Computed values

pair of neutral Mg and Y atoms in vacuum, lowest-lying state found, classical elastic scattering, repulsive part of the interaction, vs. relative kinetic energy by scalar-relativistic ωB97M-V (remark: not checked against measurements) → transport cross-section σtr at E = 100 eV 3.79 Å², transport cross-section σtr at E = 300 eV 2.04 Å², transport cross-section σtr at E = 1000 eV 0.989 Å², transport cross-section σtr at E = 3000 eV 0.456 Å²
the reaction Mo((CH3)3CN)2(NH)* → Mo((CH3)3CN)2N* + H* on Mo/N-terminated β-Mo2N(001) by r2SCAN+rVV10//rev-vdW-DF2 (remark: this method puts whole depositions too far uphill; the program warned about an electronic state) → ΔEr (each adsorbed species calculated separately) 0.24 eV
gas-phase dissociative electron attachment e⁻ + Me2S → CH3SCH2⁻ (rearranged) + H, parent molecule: dimethyl sulfide by B2GP-PLYP-D3(BJ)//ωB97X-D3(BJ) (remark: not checked against measurements) → 0 K thermochemical limit for the reaction 1.67 eV
bare α-quartz SiO2(0001), closed by siloxane bridges, recoil ejection of Si from the surface, PKA: Si with 4 Si–O bonds to the surface, depth from topmost atom: 0.63 Å, E_PKA = 26.31 eV, direction: outward normal, cell: 1.44 nm², temperature: 0 K, one trajectory by r2SCAN molecular dynamics → kinetic energy of the silicon atom's motion normal to the surface at 37.79 fs into the trajectory 4.49 eV, kinetic energy of the silicon atom's motion normal to the surface at 48.19 fs into the trajectory 3.23 eV, kinetic energy of the silicon atom's motion normal to the surface at 58.22 fs into the trajectory 2.48 eV, kinetic energy of the silicon atom's motion normal to the surface at 71.94 fs into the trajectory 1.98 eV, kinetic energy of the silicon atom's motion normal to the surface at 84.36 fs into the trajectory 1.78 eV
clean ruthenium (0001) surface, reaction Ru(EtCp)(dmpd) → C14H19Ru* + H* (by C-H scission; Ru(EtCp)(dmpd) = (2,4-dimethylpentadienyl)(ethylcyclopentadienyl)ruthenium) at a full inhibitor layer of acetic acid (bound by AcOH → C2H3O2* + ½ H2; 7.6 per nm²), less one molecule per cell,, 1.57 nm² periodic slab model by r2SCAN+rVV10 (remark: not checked against measurements; a product has no bond to the surface, and might desorb) → energy of the adsorbed products relative to the separated reactants 0.44 eV
amorphous indium gallium oxide with an atomic In:Ga ratio of 1:1, O atom (bonded to 3 In and 1 Ga; 3.20 Å from the defect) at an O vacancy (charge 0; the missing O was bonded to 1 In and 2 Ga; nearest metals Ga at 1.5 Å, Ga at 1.6 Å, In at 2.3 Å, In at 3.5 Å and Ga at 3.6 Å) by DFT-r2SCAN (remark: such values missed their lab check; a learned potential made the glass; includes a lasting rearrangement of the glass; the sign means little, as η is near 1) → oxygen-17 quadrupolar coupling C_Q 2.27 MHz, electric-field-gradient (EFG) asymmetry η 0.99
clean tungsten (110) surface, MoCl5 adsorbed on a full inhibitor layer of 1,2-ethanedithiol (bound by ethanedithiol → C2H4* + 2 S* + H2; 2.0 per nm²), surface cell area 1.48 nm², p = 10 Pa by transition-state theory on r2SCAN+rVV10 (remark: not checked against measurements; with estimated vibrations) → base-10 logarithm of the equilibrium fractional coverage of the intact adsorbate at 400 °C, without reactions -4.9
scission of surface-bound SiH₂SiH₂ to 2 surface SiH₂ on the silicon-terminated (112) facet of tetragonal MoSi₂ by rev-vdW-DF2 → Si–Si distance at the transition state (breaking bond) 2.71 Å, transition-state imaginary-mode wavenumber with immobile slab atoms, sign dropped 63 1/cm, net charge on the adsorbate at the saddle point (Bader partitioning) 0.05 e, ΔE_ZPE‡ for the forward reaction -0.02 eV
o-ZrO₂ (Pca2₁, polar), (101) thin film under +1% epitaxial strain, equal biaxial, single-domain, Cartesian 1 along the longest lattice vector, 3 along +P with fluorite as the zero of polarization by DFT-r2SCAN (remark: not checked against measurements) → 33 component of the piezoelectric stress tensor e -1.46 C/m2, 31 component of the piezoelectric stress tensor e -2.26 C/m2, 32 component of the piezoelectric stress tensor e -1.86 C/m2, 15 component of the piezoelectric stress tensor e -0.34 C/m2, 24 component of the piezoelectric stress tensor e 0.76 C/m2
interstitial H in amorphous In-Ga-Zn oxide (In:Ga:Zn = 3:2:1), charge -1, with H bonded to In at 1.76 Å, Zn at 2.08 Å, and 2.53 Å from the nearest O by DFT-r2SCAN (remark: a learned potential made the glass; this method's wavenumbers just missed their lab check) → ω_max of H (harmonic) 1630 1/cm, H Bader charge -0.39 e
the aqueous cleavage of the Al-N bond of [Al(OH)3-NH2]⁻ (a cluster model of AlN in an alkali) by HF with H3O⁺, 3 further explicit waters, etchant at 1 mol/L, its parts already together, a path on which the metal first binds the new group by PBE0-D3(BJ)/SMD//B3LYP-D4 (remark: this method missed its lab check; the metal has fewer neighbors than in many solids, so may react far more easily than its film; the metal may hold too few waters; ωB97M-V's barriers on metals are below measured ones) → free energy of activation ΔG_act (25 °C, max. rise from reactants or any prior minimum) 24.9 kJ/mol, log₁₀(k_TST/s⁻¹) per bond (25 °C, [preassociated etchant] = 1 M) 8.4
the gas-phase dissociative electron attachment e⁻ + GaH2Ph → GaH2 + Ph⁻ by CCSD(T)//ωB97X-D3(BJ) (remark: not checked against measurements) → 0 K thermochemical limit for the reaction 2.67 eV